HSE06 run on Tl2MnHf2Se6 [C2/m, no. 12] finished: calculated least direct gap = 1.55 eV, calculated band gap with spin-orbit coupling = 1.43 eV
r2SCAN+U run on CeGd2TaO7 [Cmcm] finished: electrons per atom (filled shells, Gd 4f) = 7.1, band centre from the valence band top (filled shells, Gd 4f) = -4.65 eV, electrons per atom (filled shells, Ta 5d) = 2.3, band centre from the valence band top (filled shells, Ta 5d) = -6.31 eV, electrons per atom (filled shells, O 2p) = 4.9, band centre from the valence band top (filled shells, O 2p) = -4.56 eV
r2SCAN+U run on FeGe(BO3)2 [P-1, no. 2] finished: bulk over shear modulus = 2.27, longitudinal sound speed = 7.88 km/s, transverse sound speed = 4.15 km/s, mean sound speed = 4.64 km/s, Debye temperature = 666 K, minimum lattice thermal conductivity = 2.1 W/(m K)
r2SCAN run on BaAlSn3 [I4mm, no. 107] finished: interband ε2 (0.5 eV) = 39, interband ε2 (0.75 eV) = 11, interband ε2 (1 eV) = 9.4, interband ε2 (1.25 eV) = 13, interband ε2 (1.5 eV) = 20, interband ε2 (2 eV) = 22
r2SCAN run on Na3Sc3RuO8 [R-3m, no. 166] finished: field gradient Vzz (Na) = -0.85 ×10²¹ V/m², field gradient's asymmetry (Na) = 0.18, quadrupole coupling size (Na) = 2.15 MHz, highest NQR line (Na) = 1.08 MHz, field gradient Vzz (Sc) = 3.38 ×10²¹ V/m², field gradient's asymmetry (Sc) = 0.21
r2SCAN+U shifted to the HSE06 gap run on BaNd2CoO5 [Immm, no. 71] finished: refractive index at long wavelengths = 2.06, electronic permittivity = 4.25, refractive index at 589 nm = 2.11, birefringence at long wavelengths = 0.030, birefringence at 589 nm = 0.036, Abbe number = 30
r2SCAN+U run on SrFe2(SO3)4 [P2/m, no. 10] finished: energy above hull = 158 meV/atom, density = 3.30 g/cm³
r2SCAN run on La2Ru3Zn [R-3m] finished: net moment = 0.00 μB per atom
r2SCAN run on AgZnAsO4 [I-4] finished: gap slope with pressure = -11.9 meV/GPa, calculated gap slope with log volume = 0.47 eV, calculated least direct gap slope with log volume = -0.66 eV, hydrostatic bulk modulus = 39.4 GPa
r2SCAN run on Hf4Zr3In [Immm, no. 71] finished: interband ε2 (3 eV) = 13, interband ε2 (5 eV) = 7.0
r2SCAN+rVV10 run on Cs3Be2Br8 [R-3m, no. 166] finished: nearest neighbours (Be–Br) = 2.18 Å, nearest neighbours (Cs–Br) = 3.61 Å
r2SCAN run on strontium hexagallate magnetoplumbite finished: electron mass (in the ab plane) = 0.28 m_e, electron mass (along c) = 0.31 m_e